Relaxed structures from a DFT study of interstitial Fe in GaAl3P4 (P-43m)

They can include metastable forms and reference structures, such as a clean host or a free molecule. Learned potentials proposed many of the starting structures, and made any amorphous part.

A periodic cell (Al36FeGa12P48, charge +1, atomic moments summing to 2.8 μB), relaxed in r2SCAN:
97
Lattice="5.4726 10.9453 5.4726 5.4726 5.4726 -10.9453 -5.4726 10.9453 -5.4726" pbc="T T T"
P 1.353 17.776 -15.022
Al 2.727 16.322 -13.676
P 4.097 12.31 -12.313
P 1.349 15.026 -12.296
P 4.074 17.779 -12.307
P 4.104 23.264 -12.308
Ga 0.002 10.949 -10.949
Ga 5.469 10.945 -10.944
Al 2.736 13.668 -10.937
Ga -0.009 16.412 -10.938
Al 2.727 19.147 -10.849
P 4.088 9.585 -9.584
P 1.366 12.312 -9.568
P 6.834 12.316 -9.573
P -1.376 15.046 -9.575
P 4.112 15.051 -9.593
P 4.115 20.527 -9.561
P 6.838 23.255 -9.575
P 1.352 17.767 -9.549
Al 5.383 8.2 -8.202
Al 2.722 10.94 -8.203
Al -0.008 13.678 -8.212
Al 5.473 13.689 -8.205
Al 2.755 16.411 -8.209
Al 5.478 19.149 -8.196
Al 2.733 21.884 -8.197
Al 5.465 24.615 -8.212
P 4.084 12.329 -6.854
P 1.376 15.043 -6.858
P 4.077 6.825 -6.827
P 1.361 9.574 -6.836
P 6.836 9.556 -6.829
P -1.375 12.308 -6.841
P 6.841 15.052 -6.841
P 4.1 17.789 -6.839
P 1.366 20.518 -6.839
P 6.841 20.522 -6.841
P 4.096 23.259 -6.844
Ga 0.002 5.474 -5.475
Al 2.727 8.211 -5.466
Ga -0.003 10.944 -5.472
Ga 5.454 11.006 -5.457
Al -2.713 13.705 -5.504
Al 2.731 13.689 -5.465
Al 8.208 13.689 -5.473
Ga 5.47 16.416 -5.471
Ga 0.063 16.483 -5.54
Al 2.747 19.165 -5.47
Al 8.196 19.15 -5.473
P -1.319 15.099 -4.15
P 1.37 6.841 -4.1
P -1.361 9.559 -4.115
P 4.111 9.589 -4.122
P 1.373 12.305 -4.104
P 6.855 12.324 -4.091
P 4.105 15.044 -4.103
P 9.587 15.056 -4.11
P 1.387 17.793 -4.099
P 6.837 17.787 -4.103
P 4.113 20.53 -4.104
Al 0.043 13.706 -2.761
Al 2.73 5.464 -2.739
Al -0.001 8.193 -2.732
Al 5.468 8.225 -2.74
Al 2.745 10.942 -2.734
Fe -2.727 13.691 -2.741
Al 5.474 13.686 -2.728
Al 2.742 16.408 -2.735
Al 8.199 16.408 -2.744
Al -0.003 19.148 -2.745
Al 5.469 19.152 -2.736
Al 2.733 21.885 -2.744
P 1.359 4.103 -1.365
P 4.091 6.855 -1.388
P 1.382 9.559 -1.378
P 4.104 12.314 -1.374
P 1.369 15.048 -1.361
P 6.844 15.05 -1.367
P 4.101 17.784 -1.373
P 1.373 20.509 -1.379
Al 2.743 8.205 0.01
Ga 0.055 10.923 0.016
Ga 5.473 10.945 0
Al 2.748 13.68 -0.001
Al 8.205 13.677 0
Ga 0 16.415 0.001
Al 2.732 19.138 -0.004
P 4.104 9.578 1.37
P 1.38 12.325 1.373
P 6.841 12.313 1.37
P 4.107 15.053 1.363
Al 2.764 5.513 2.713
Al 2.735 10.939 2.736
Al 5.472 13.682 2.726
Al 2.735 16.41 2.734
P 4.094 12.328 4.091
Ga 5.452 10.925 5.417

A periodic cell (Al36FeGa12P48, charge +3, atomic moments summing to 4.1 μB), relaxed in r2SCAN:
97
Lattice="5.4726 10.9453 5.4726 5.4726 5.4726 -10.9453 -5.4726 10.9453 -5.4726" pbc="T T T"
P 1.351 15.027 -12.3
Al 2.738 13.659 -10.946
Ga -0.008 16.411 -10.945
Al 2.739 19.154 -10.821
P 4.081 9.596 -9.595
P 1.366 12.313 -9.578
P -1.371 15.047 -9.587
P 4.082 15.053 -9.577
P 1.353 17.767 -9.559
P 4.122 20.535 -9.556
Al 5.345 8.211 -8.212
Al 2.713 10.945 -8.205
Al 0.001 13.686 -8.231
Al 5.476 13.704 -8.205
Al 2.741 16.421 -8.186
Al 5.479 19.147 -8.188
Al 0.009 19.159 -8.189
Al 2.735 21.889 -8.188
Al 5.468 24.601 -8.214
P 6.855 9.562 -6.857
P -1.355 12.3 -6.865
P 4.104 12.318 -6.864
P 4.081 6.827 -6.829
P 1.36 9.575 -6.844
P 1.369 15.026 -6.836
P 6.84 15.056 -6.839
P 4.103 17.785 -6.837
P 1.369 20.521 -6.834
P 6.838 20.523 -6.839
P 4.1 23.26 -6.839
Al -2.739 13.683 -5.602
Al 2.715 8.213 -5.473
Ga 0.001 10.938 -5.481
Al 2.757 13.686 -5.464
Al 8.206 13.701 -5.472
Ga 5.473 16.422 -5.468
Ga 0.075 16.496 -5.54
Al 8.186 19.148 -5.475
Al 2.741 19.156 -5.476
Ga 5.468 21.888 -5.475
Ga 5.406 11.024 -5.399
P 1.368 6.84 -4.107
P -1.353 9.554 -4.122
P 4.11 9.553 -4.105
P -4.089 12.329 -4.09
P 1.387 12.294 -4.12
P 6.863 12.318 -4.1
P -1.384 15.034 -4.092
P 4.113 15.048 -4.105
P 9.578 15.054 -4.084
P 1.373 17.791 -4.083
P 6.836 17.79 -4.103
P 4.102 20.518 -4.111
Al 2.741 5.472 -2.761
Al 2.734 21.887 -2.765
Al 0.001 8.186 -2.735
Al -2.738 10.819 -2.739
Al 2.76 10.948 -2.732
Fe -2.735 13.682 -2.738
Al 0.125 13.681 -2.734
Al 5.47 13.683 -2.732
Al 2.758 16.416 -2.738
Al 8.181 16.414 -2.739
Al 0.001 19.174 -2.74
Al 5.464 19.154 -2.742
P 1.351 4.123 -1.393
P -1.376 6.836 -1.378
P 4.082 6.845 -1.369
P 1.369 9.58 -1.391
P -1.383 12.322 -1.384
P 4.109 12.313 -1.37
P 6.836 15.045 -1.371
P 1.39 15.062 -1.351
P -1.35 17.808 -1.351
P 4.107 17.787 -1.374
P 1.39 20.526 -1.368
Ga -0.011 5.477 -0.011
Al 2.741 8.23 0.003
Ga 5.478 10.949 0
Al 2.758 13.675 0.005
Al 8.203 13.681 -0.008
Ga 0.008 16.418 0.008
Ga 5.471 16.415 -0.005
Al 2.732 19.128 -0.005
Ga 0.075 10.879 0.075
P 1.35 6.861 1.35
P 4.107 9.583 1.367
P 1.377 12.323 1.376
P 6.843 12.317 1.363
P 4.108 15.05 1.364
P 1.372 17.779 1.371
Al 2.737 5.599 2.736
Al 2.74 10.934 2.74
Al 5.47 13.675 2.713
Al 2.734 16.399 2.733
P 4.099 12.331 4.098
Ga 5.397 10.876 5.396

A periodic cell (Al36FeGa12P48, charge +2, atomic moments summing to 3.5 μB), relaxed in r2SCAN with forces of up to 0.14 eV/Å left:
97
Lattice="5.4726 10.9453 5.4726 5.4726 5.4726 -10.9453 -5.4726 10.9453 -5.4726" pbc="T T T"
P 1.363 17.8 -15.051
Al -0.004 13.695 -13.682
P 4.099 12.311 -12.314
P 1.369 15.056 -12.306
P 4.1 17.782 -12.311
Al 2.724 13.663 -10.951
Ga -0.027 16.412 -10.952
Al 2.604 19.151 -10.953
Fe 5.389 19.17 -10.951
Al 2.74 8.201 -10.932
Ga -0.007 10.948 -10.93
Ga 5.474 16.296 -10.919
P 4.098 9.579 -9.578
P 1.364 12.314 -9.572
P 6.835 12.315 -9.579
P -1.377 15.044 -9.581
P 4.08 15.022 -9.554
P 1.342 17.771 -9.56
P 4.106 20.519 -9.581
Al 0.002 8.209 -8.211
Al 5.449 8.203 -8.215
Al -2.735 10.943 -8.209
Al 2.73 10.94 -8.21
Al 8.195 10.945 -8.219
Al -0.008 13.68 -8.214
Al 5.477 13.666 -8.198
Al 2.723 16.409 -8.201
Al 2.689 21.937 -8.165
Al 5.485 19.129 -8.105
P 6.808 9.597 -6.857
P 4.092 6.844 -6.845
P 1.365 9.576 -6.844
P -1.374 12.317 -6.848
P 4.093 12.316 -6.844
P 1.36 15.045 -6.843
P 6.837 15.059 -6.848
P 4.084 17.769 -6.825
P 1.373 20.506 -6.842
P 6.849 20.53 -6.823
P 4.112 23.261 -6.847
Ga 0.01 5.477 -5.475
Al -2.732 8.223 -5.478
Al 2.726 8.208 -5.476
Ga -0.004 10.947 -5.49
Ga 5.445 10.953 -5.463
Al -2.742 13.677 -5.488
Al 2.733 13.684 -5.481
Al 8.208 13.701 -5.47
Ga 0.003 16.426 -5.487
Ga 5.479 16.416 -5.457
Al 2.739 19.157 -5.456
P 1.371 6.842 -4.103
P -1.358 9.582 -4.105
P 4.091 9.576 -4.104
P 1.371 12.309 -4.113
P 6.843 12.317 -4.118
P 4.108 15.034 -4.104
P -1.387 15.068 -4.123
P 9.575 15.053 -4.103
P 1.362 17.786 -4.1
P 6.843 17.785 -4.099
P 4.103 20.521 -4.1
Al -2.781 10.909 -2.787
Al 0.005 13.712 -2.827
Al 2.783 16.453 -2.774
Al 0.015 2.73 -2.729
Al -2.729 5.463 -2.729
Al 2.734 5.468 -2.741
Al -0.008 8.191 -2.741
Al 5.452 8.215 -2.732
Al 2.733 10.945 -2.739
Al 5.483 13.683 -2.731
Al 8.204 16.414 -2.733
Al 0.009 19.169 -2.742
P 1.369 4.107 -1.371
P 4.096 6.843 -1.373
P 1.375 9.56 -1.381
P 4.113 12.301 -1.38
P 1.398 15.043 -1.374
P 6.841 15.047 -1.367
P -1.39 17.807 -1.393
P 4.103 17.792 -1.364
P 1.369 20.524 -1.369
Ga -0.003 5.465 -0.002
Al 2.738 8.195 0.004
Ga 5.487 10.948 0.002
Al 2.824 13.689 0.001
Al 8.203 13.678 0
Ga 0.021 16.538 -0.031
Ga 0.001 21.884 0.001
P 4.109 9.576 1.353
P 1.373 12.312 1.367
P 6.845 12.312 1.37
P 4.123 15.058 1.383
P 1.387 17.8 1.385
Al 2.787 10.919 2.764
P 4.108 12.32 4.108

A periodic cell (Al18FeGa6P24, atomic moments summing to 2.1 μB), relaxed in r2SCAN:
49
Lattice="-5.4726 -5.4726 5.4726 -5.4726 5.4726 5.4726 -5.4726 0 -10.9453" pbc="T T T"
P -6.831 1.35 -6.851
Al -8.2 -2.756 -5.513
Ga -5.451 -0.013 -5.5
Al -8.199 2.718 -5.486
P -9.564 -4.126 -4.129
P -6.827 -1.389 -4.12
P -4.096 1.349 -4.117
P -9.572 1.352 -4.125
P -12.307 4.084 -4.108
Al -10.952 -2.755 -2.758
Fe -8.188 -2.742 -2.757
Al -8.194 0.01 -2.752
Al -10.931 2.718 -2.753
Al -2.724 -0.009 -2.75
Al -5.458 2.717 -2.75
P -9.562 -1.389 -1.384
P -4.086 -1.379 -1.381
P -12.294 1.348 -1.388
P -6.818 1.353 -1.377
P -9.567 4.079 -1.381
Al -8.189 -2.755 0.007
Ga -10.944 -0.013 -0.001
Ga -5.454 -0.014 -0.013
Al -8.193 2.72 -0.018
P -9.558 1.35 1.348
P -12.298 -1.396 1.353
P -6.821 -1.378 1.353
P -4.088 1.357 1.357
P -6.836 4.086 1.359
Al -5.459 -2.748 2.721
Al -13.668 -0.042 2.72
Al -8.192 -0.013 2.717
Al -2.726 -0.013 2.726
Al -10.908 2.716 2.727
Al -5.459 2.72 2.721
P -6.831 -4.109 4.086
P -9.556 -1.387 4.079
P -4.097 -1.378 4.089
P -12.298 1.347 4.096
P -6.83 1.358 4.087
Ga -5.478 5.435 5.442
Al -8.196 -2.75 5.459
Ga -10.915 -0.038 5.472
Ga -5.464 -0.015 5.456
Al -8.195 2.722 5.457
P -6.831 -1.38 6.823
P -9.56 1.363 6.828
Al -8.195 -0.01 8.191
P -9.555 -1.386 9.556

A periodic cell (Al18FeGa6P24, charge -1, atomic moments summing to 1.7 μB), relaxed in r2SCAN:
49
Lattice="-5.4726 -5.4726 5.4726 -5.4726 5.4726 5.4726 -5.4726 0 -10.9453" pbc="T T T"
Al -8.182 -0.063 -8.191
P -9.556 -1.428 -6.823
P -6.824 1.322 -6.824
P -9.546 4.065 -6.819
Ga -10.913 -0.026 -5.456
Ga -5.444 -0.034 -5.459
Al -8.175 2.7 -5.455
Fe -10.906 -2.956 -5.45
Al -8.198 -2.794 -5.438
P -12.265 -1.425 -4.077
P -6.813 -1.401 -4.096
P -9.543 1.337 -4.082
P -4.066 1.325 -4.096
P -12.274 4.074 -4.094
P -9.496 -4.135 -3.994
Al -10.893 -2.779 -2.68
Al -13.648 -0.058 -2.72
Al -2.71 -0.076 -2.73
Al -8.171 -0.035 -2.727
Al -10.926 2.699 -2.717
Al -5.421 2.693 -2.72
P -4.085 -1.421 -1.355
P -6.802 1.333 -1.36
P -9.535 -1.384 -1.344
P -12.296 1.326 -1.349
P -9.549 4.052 -1.346
Al -8.175 -2.773 0.014
Ga -16.377 -0.004 0.012
Ga -10.914 -0.028 0.018
Ga -5.432 -0.031 0.015
Al -8.174 2.689 0.013
P -12.266 -1.418 1.385
P -6.814 -1.388 1.375
P -9.543 1.336 1.393
P -4.049 1.328 1.379
P -6.799 4.05 1.375
Al -5.462 -2.783 2.717
Al -10.931 2.694 2.748
Al -5.425 2.695 2.749
Al -13.641 -0.07 2.761
Al -8.177 -0.038 2.758
P -6.855 -4.138 4.025
P -9.534 -1.406 4.124
P -12.28 1.326 4.128
P -6.809 1.336 4.116
Al -8.142 -2.789 5.467
Ga -10.904 -0.039 5.487
Al -8.171 2.706 5.489
P -9.53 1.326 6.853

A periodic cell (Al36FeGa12P48, charge +1, atomic moments summing to 2.8 μB), relaxed in r2SCAN:
97
Lattice="5.4726 10.9453 5.4726 5.4726 5.4726 -10.9453 -5.4726 10.9453 -5.4726" pbc="T T T"
Al 0.015 13.68 -13.68
P 4.099 12.315 -12.315
P 1.372 15.052 -12.314
P 4.094 17.785 -12.32
Al 2.736 13.68 -10.95
Al -2.728 13.677 -10.927
Ga 0 16.416 -10.945
Ga 5.468 16.42 -10.948
Al 2.735 19.141 -10.941
P 4.106 9.57 -9.586
P 1.364 12.325 -9.581
P 6.842 12.313 -9.569
P -1.366 15.053 -9.573
P 4.1 15.05 -9.575
P 1.369 17.784 -9.569
P 4.108 20.516 -9.585
Al 2.71 10.919 -8.256
Al 2.742 5.467 -8.201
Al -0.006 8.216 -8.206
Al 5.465 8.196 -8.216
Al -2.736 10.942 -8.204
Al 8.206 10.943 -8.208
Al -0.008 13.679 -8.207
Al 5.476 13.688 -8.236
Al 2.732 16.409 -8.208
Al -0.001 19.144 -8.202
Al 5.479 19.158 -8.207
Al 2.776 21.877 -8.197
P 6.845 9.561 -6.851
P 6.876 15.088 -6.864
P 4.09 17.796 -6.852
P 1.372 20.529 -6.855
P 4.098 6.842 -6.841
P 1.371 9.581 -6.844
P -1.375 12.318 -6.842
P 4.065 12.294 -6.85
P 1.357 15.057 -6.84
P 6.839 20.526 -6.84
P 4.105 23.273 -6.846
Ga -0.008 5.474 -5.464
Al 2.724 8.198 -5.477
Ga -5.469 10.946 -5.474
Ga -0.006 10.946 -5.477
Ga 5.453 10.854 -5.478
Al -2.741 13.682 -5.472
Al 2.669 13.657 -5.485
Fe 5.477 13.689 -5.474
Al 8.265 13.709 -5.493
Ga -0.015 16.421 -5.469
Ga 5.501 16.506 -5.486
Al 2.735 19.165 -5.469
Al 8.213 19.155 -5.485
Ga 5.469 21.893 -5.474
P 1.363 6.842 -4.103
P -1.365 9.574 -4.109
P 4.084 9.559 -4.09
P -4.103 12.313 -4.104
P 1.358 12.307 -4.086
P 6.821 12.314 -4.097
P 4.119 15.042 -4.094
P -1.375 15.05 -4.1
P 9.583 15.053 -4.094
P 1.359 17.796 -4.111
P 6.861 17.804 -4.085
P 4.104 20.526 -4.105
Al 0.003 2.742 -2.734
Al -2.736 5.47 -2.735
Al 2.731 5.47 -2.739
Al -0.005 8.206 -2.736
Al -2.738 10.937 -2.744
Al 2.726 10.937 -2.727
Al -0.012 13.683 -2.731
Al 2.707 16.441 -2.733
Al -0.001 19.162 -2.733
Al 5.468 13.683 -2.632
P 1.369 4.108 -1.366
P 4.093 6.842 -1.371
P 1.359 9.575 -1.365
P 1.367 15.053 -1.379
P -1.366 17.781 -1.377
P 4.101 17.782 -1.378
P 1.368 20.52 -1.368
P 4.084 12.3 -1.35
P 6.857 15.057 -1.345
Ga -0.003 5.474 -0.003
Al 2.729 8.208 -0.003
Ga 5.486 10.945 0.004
Al 2.731 13.694 0.003
Ga 0.006 16.42 0.003
Al 2.736 19.153 -0.001
P 4.108 9.572 1.355
P 1.364 12.322 1.362
P 6.843 12.315 1.378
P 4.101 15.048 1.371
P 1.374 17.786 1.367
Al 2.772 10.974 2.687
P 4.104 12.312 4.097

A periodic cell (Al18FeGa6P24, charge +1, atomic moments summing to 2.8 μB), relaxed in r2SCAN with forces of up to 0.11 eV/Å left:
49
Lattice="-5.4726 -5.4726 5.4726 -5.4726 5.4726 5.4726 -5.4726 0 -10.9453" pbc="T T T"
P -6.895 1.392 -6.825
Al -8.244 -2.723 -5.451
Ga -10.897 0.028 -5.467
Ga -5.521 0.011 -5.467
Al -8.252 2.75 -5.449
P -9.627 -4.067 -4.087
P -6.891 -1.346 -4.09
P -9.602 1.391 -4.065
P -4.157 1.378 -4.096
Al -5.581 2.71 -2.767
Al -10.99 -2.719 -2.704
Al -5.523 -2.71 -2.726
Al -8.252 0.004 -2.711
Al -2.797 0.019 -2.723
Al -10.986 2.756 -2.717
Al -13.734 0.036 -2.635
P -6.89 -4.075 -1.355
P -4.151 -1.358 -1.355
P -9.622 4.127 -1.361
P -9.628 -1.349 -1.349
P -12.336 1.391 -1.334
P -6.897 1.375 -1.347
Al -8.27 -2.722 0.016
Ga -10.979 0.017 0.027
Ga -5.515 0.017 0.005
Ga -0.036 0.024 0.026
Al -8.267 2.753 0
P -6.887 -1.351 1.363
P -12.371 -1.336 1.38
P -1.398 -1.336 1.396
P -9.623 1.402 1.386
P -4.162 1.379 1.387
P -6.907 4.114 1.382
Al -8.259 0.013 2.692
Al -5.511 2.776 2.726
Al -5.573 -2.684 2.78
Al -13.737 0.027 2.753
Al -2.776 0.025 2.751
P -9.644 -1.395 4.041
P -6.894 -4.102 4.12
P -4.127 -1.368 4.105
P -6.855 1.382 4.137
P -4.16 4.104 4.137
Fe -8.447 0.083 5.43
Al -8.259 -2.763 5.487
Ga -11.052 0 5.474
Al -8.243 2.804 5.503
P -6.906 -1.326 6.837
P -9.615 1.424 6.944

A periodic cell (Al18FeGa6P24, charge +1, atomic moments summing to 2.8 μB), relaxed in r2SCAN:
49
Lattice="-5.4726 -5.4726 5.4726 -5.4726 5.4726 5.4726 -5.4726 0 -10.9453" pbc="T T T"
Al -8.173 -0.052 -8.176
P -9.569 -1.382 -6.83
P -6.804 1.332 -6.792
Al -8.186 -2.721 -5.455
Ga -10.881 0.035 -5.481
Ga -10.948 -5.436 -5.413
Ga -5.389 -0.027 -5.406
Al -8.174 2.744 -5.434
P -9.56 -4.075 -4.082
P -6.822 -1.357 -4.087
P -9.558 1.395 -4.086
P -12.302 4.093 -4.102
Fe -13.664 -2.725 -2.725
Al -10.913 -2.727 -2.701
Al -5.46 -2.732 -2.723
Al -8.194 0.011 -2.732
Al -2.729 0.019 -2.72
Al -13.676 0.084 -2.737
Al -10.933 2.752 -2.718
P -6.827 -4.093 -1.356
P -4.09 -1.354 -1.365
P -9.564 -1.343 -1.356
P -12.295 1.388 -1.351
P -6.837 1.384 -1.363
P -9.555 4.107 -1.367
Al -8.193 -2.72 -0.001
Ga -10.931 0.015 0.016
Ga -5.488 -0.013 -0.021
Al -8.205 2.737 0.007
P -9.543 -4.066 1.394
P -12.305 -1.343 1.381
P -6.836 -1.349 1.381
P -9.568 1.386 1.376
P -4.085 1.392 1.388
P -6.857 4.132 1.361
Al -10.95 -2.729 2.737
Al -5.474 -2.725 2.735
Al -8.206 0.021 2.734
Al -5.556 2.759 2.745
Al -13.671 0.02 2.752
P -6.815 -4.106 4.11
P -9.588 -1.345 4.085
P -6.845 1.361 4.13
Al -8.196 -2.703 5.396
Ga -10.938 0.011 5.477
Al -8.212 2.748 5.475
P -6.848 -1.34 6.818
P -9.587 1.392 6.835
P -9.598 -1.351 9.56

A periodic cell (Al18FeGa6P24, charge +3, net moment 5 μB), relaxed in HSE06:
49
Lattice="-5.4726 -5.4726 5.4726 -5.4726 5.4726 5.4726 -5.4726 0 -10.9453" pbc="T T T"
P -6.863 -1.354 -9.543
P -6.897 1.358 -6.815
Al -8.23 -2.725 -5.588
Ga -5.411 0.086 -5.534
Al -8.248 2.751 -5.466
P -9.581 -4.083 -4.077
P -6.862 -1.369 -4.083
P -9.61 1.386 -4.113
P -4.129 1.361 -4.051
Al -11.095 -2.725 -2.73
Fe -8.221 -2.717 -2.726
Al -2.728 0.008 -2.703
Al -8.225 0.139 -2.723
Al -10.962 2.746 -2.747
Al -5.484 2.749 -2.701
P -6.867 -4.083 -1.369
P -9.586 -1.372 -1.362
P -12.322 1.362 -1.397
P -4.094 -1.345 -1.336
P -6.835 1.386 -1.337
P -9.604 4.077 -1.344
Ga -5.472 0.012 0.021
Al -8.198 2.75 0.016
Al -8.218 -2.726 0.141
Ga -11.032 0.087 0.081
P -12.313 -1.395 1.365
P -6.835 -1.342 1.394
P -9.548 1.359 1.369
P -4.128 1.388 1.383
P -6.868 4.118 1.389
Al -5.488 -2.731 2.746
Al -13.694 -0.107 2.748
Al -2.778 0.013 2.727
Al -5.487 2.745 2.748
Al -8.195 0.01 2.769
Al -10.824 2.746 2.753
P -6.861 -4.064 4.12
P -9.582 -1.354 4.099
P -4.138 -1.345 4.098
P -6.846 1.387 4.113
Ga -5.581 5.399 5.395
Al -8.245 -2.731 5.491
Ga -5.499 0.012 5.47
Al -8.198 2.743 5.478
Ga -10.864 -0.072 5.575
P -6.876 -1.345 6.828
P -9.581 1.41 6.85
Al -8.242 0.005 8.197
P -9.579 -1.354 9.579

A periodic cell (Al18FeGa6P24, charge +2, net moment 4 μB), relaxed in HSE06:
49
Lattice="-5.4726 -5.4726 5.4726 -5.4726 5.4726 5.4726 -5.4726 0 -10.9453" pbc="T T T"
P -6.836 1.348 -6.85
Al -8.209 -2.621 -5.474
Al -8.226 2.643 -5.476
Ga -5.473 0.016 -5.443
P -9.599 -4.086 -4.078
P -6.838 -1.349 -4.08
P -9.595 1.353 -4.085
Al -10.921 2.781 -2.775
Al -11.001 -2.676 -2.69
Al -5.476 -2.716 -2.716
Al -8.198 0.02 -2.722
Al -2.763 0.006 -2.729
Al -5.431 2.7 -2.671
P -9.553 -1.373 -1.374
P -4.115 -1.354 -1.357
P -12.316 1.4 -1.381
P -6.859 1.387 -1.35
P -6.833 -4.075 -1.344
P -9.606 4.091 -1.332
Al -8.2 -2.722 0.029
Fe -13.687 0.006 0.045
Ga -10.831 0.028 0.001
Ga -5.486 0.002 0.008
Ga -0.137 -0.003 -0.011
Al -8.206 2.748 0.023
P -9.58 -4.081 1.375
P -12.32 -1.365 1.391
P -6.847 -1.354 1.385
P -1.41 -1.375 1.387
P -9.569 1.397 1.402
P -4.114 1.379 1.366
P -6.859 4.131 1.378
Al -5.488 -2.727 2.736
Al -8.201 0.01 2.748
Al -2.768 0.017 2.735
Al -5.526 2.711 2.685
Al -13.7 0.018 2.87
P -6.88 -4.074 4.093
P -9.585 -1.339 4.107
P -4.133 -1.346 4.096
P -6.849 1.392 4.113
P -4.123 4.098 4.094
Al -8.241 -2.724 5.473
Ga -10.955 0.004 5.485
Ga -5.494 0.015 5.464
Al -8.235 2.742 5.464
P -6.849 -1.368 6.829
P -9.6 1.392 6.837
Al -8.222 0.019 8.13

A periodic cell (Al18FeGa6P24, charge +1, net moment 3 μB), relaxed in HSE06:
49
Lattice="-5.4726 -5.4726 5.4726 -5.4726 5.4726 5.4726 -5.4726 0 -10.9453" pbc="T T T"
P -6.853 1.345 -6.848
Al -8.188 -2.735 -5.517
Ga -5.4 0.024 -5.543
Al -8.211 2.719 -5.487
P -6.793 -1.334 -4.16
P -9.599 -4.142 -4.114
P -9.579 1.361 -4.124
P -4.095 1.35 -4.095
Al -11.019 -2.763 -2.769
Fe -8.188 -2.753 -2.754
Al -8.176 0.052 -2.771
Al -10.945 2.72 -2.759
Al -2.719 -0.023 -2.748
Al -5.463 2.719 -2.738
P -9.561 -1.394 -1.387
P -4.087 -1.386 -1.382
P -12.307 1.352 -1.389
P -6.823 1.361 -1.368
P -9.561 4.056 -1.386
Ga -10.957 0.014 0.012
Ga -5.452 -0.019 -0.016
Al -8.188 2.721 -0.001
Al -8.175 -2.761 0.067
P -12.293 -1.405 1.344
P -6.816 -1.367 1.372
P -9.556 1.352 1.361
P -4.093 1.352 1.351
P -6.824 4.09 1.358
Al -5.459 -2.751 2.725
Al -13.663 -0.08 2.723
Al -8.189 -0.008 2.732
Al -2.735 -0.017 2.715
Al -10.908 2.735 2.715
Al -5.46 2.71 2.716
P -6.835 -4.114 4.08
P -9.546 -1.397 4.077
P -4.094 -1.384 4.086
P -12.301 1.324 4.129
P -6.829 1.359 4.091
P -4.083 4.077 4.072
Ga -5.461 -0.015 5.448
Ga -5.493 5.414 5.401
Al -8.197 -2.762 5.459
Ga -10.865 -0.056 5.492
Al -8.192 2.722 5.455
P -6.847 -1.368 6.811
P -9.553 1.368 6.835
P -6.834 4.091 6.83
Al -8.202 -0.013 8.192

A periodic cell (Al18FeGa6P24, net moment 2 μB), relaxed in HSE06:
49
Lattice="-5.4726 -5.4726 5.4726 -5.4726 5.4726 5.4726 -5.4726 0 -10.9453" pbc="T T T"
Al -8.21 -0.011 -8.197
P -6.845 1.37 -6.831
P -9.549 4.066 -6.839
Al -8.21 -2.757 -5.475
Ga -5.475 -0.017 -5.467
Al -8.257 2.661 -5.41
P -9.557 -4.156 -4.124
P -12.328 -1.405 -4.063
P -6.849 -1.392 -4.098
P -9.605 1.317 -4.071
P -4.102 1.339 -4.095
P -12.315 4.084 -4.094
Al -10.897 -2.81 -2.774
Al -5.487 -2.75 -2.723
Al -8.214 -0.035 -2.719
Al -2.735 -0.024 -2.731
Al -10.957 2.712 -2.722
Al -5.47 2.703 -2.735
P -9.581 -1.412 -1.371
P -4.106 -1.389 -1.366
P -12.33 1.348 -1.371
P -6.844 1.343 -1.362
P -9.578 4.078 -1.362
Fe -12.303 -1.398 -1.348
Al -8.221 -2.768 0.006
Ga -5.477 -0.026 0.007
Al -8.2 2.723 0
Ga -10.902 0.022 0.052
P -12.322 -1.413 1.376
P -6.853 -1.392 1.373
P -4.109 1.337 1.374
P -9.562 1.365 1.394
P -6.835 4.079 1.38
Al -5.487 -2.75 2.747
Al -13.679 -0.038 2.737
Al -5.462 2.704 2.746
Al -8.205 -0.031 2.754
P -6.844 -4.128 4.111
P -9.576 -1.398 4.114
P -4.112 -1.39 4.11
P -12.323 1.341 4.104
P -6.846 1.344 4.118
Al -8.212 -2.768 5.494
Ga -10.955 -0.028 5.466
Ga -5.495 -0.044 5.493
Al -8.207 2.725 5.474
Ga -5.468 5.432 5.462
P -9.603 1.37 6.825
Al -8.257 0.027 8.175

A periodic cell (Al18FeGa6P24, charge -1, net moment 1 μB), relaxed in HSE06:
49
Lattice="-5.4726 -5.4726 5.4726 -5.4726 5.4726 5.4726 -5.4726 0 -10.9453" pbc="T T T"
Al -8.195 -0.013 -8.221
P -6.835 1.357 -6.86
Al -8.198 -2.755 -5.526
Ga -5.435 0.004 -5.519
Al -8.192 2.715 -5.475
P -9.594 -4.13 -4.167
P -6.805 -1.377 -4.149
P -9.564 1.349 -4.116
P -4.097 1.349 -4.112
P -12.308 4.077 -4.107
Al -10.948 -2.754 -2.757
Fe -8.189 -2.753 -2.754
Al -13.665 -0.009 -2.752
Al -8.196 -0.026 -2.751
Al -2.727 -0.009 -2.751
Al -5.467 2.716 -2.752
Al -10.921 2.717 -2.749
P -9.585 -1.377 -1.354
P -4.084 -1.377 -1.382
P -6.827 1.349 -1.387
P -12.295 1.35 -1.391
P -9.552 4.088 -1.395
Al -8.193 -2.753 0.023
Ga -10.959 0.005 0.017
Ga -5.456 -0.008 -0.019
Al -8.198 2.715 -0.028
P -12.311 -1.387 1.368
P -6.818 -1.373 1.358
P -9.556 1.356 1.357
P -4.08 1.359 1.354
P -6.843 4.075 1.365
Al -5.457 -2.747 2.72
Al -13.668 0.012 2.72
Al -8.192 -0.011 2.716
Al -10.917 2.715 2.726
Al -5.461 2.711 2.72
P -6.826 -4.116 4.081
P -9.55 -1.394 4.076
P -4.098 -1.373 4.083
P -12.272 1.341 4.139
P -6.837 1.36 4.091
P -4.076 4.073 4.076
Ga -5.485 5.412 5.43
Al -8.187 -2.753 5.455
Ga -10.906 -0.061 5.481
Ga -5.461 -0.009 5.46
Al -8.204 2.722 5.46
P -6.836 -1.376 6.823
P -9.563 1.356 6.831
